Calculated properties

Task: estimate the r²SCAN+rVV10 result for NbMnSb$_2$ [P-3m1].
Answer: V/N 21 Å3/atom

Q: What does r²SCAN give for Ca$_6$MoTeO$_{12}$ [R-3]?
A: The V/N is 14 Å3/atom.